{"compound": "conversion of Al(CH3CH(CH2)CH3)I2(ad) to Al(CH3CH(CH2)CH3)I(ad) + I(ad) on the mixed Al/Sc termination of Al3Sc(111)", "method": "RPBE//rev-vdW-DF2", "activation barrier relative to the adsorbed reactant [eV]": 0.10, "apparent activation barrier, referenced to the gas-phase reactant [eV]": -0.87}
{"compound": "a-In–Ga–Zn–O with cation ratio In:Ga:Zn = 5:1:6", "system": "O atom (bonded to 2 In, 1 Ga and 1 Zn; 3.50 Å from the defect) at an O vacancy (charge +2; the missing O was bonded to 2 In and 2 Zn; nearest metals Zn at 2.3 Å, In at 2.4 Å, Zn at 2.5 Å, In at 2.6 Å and Zn at 3.0 Å)", "method": "LAK on r2SCAN geometries", "remark": "such values missed their lab check; a learned potential made the glass", "¹⁷O NMR quadrupolar coupling parameter C_Q [MHz]": 2.09}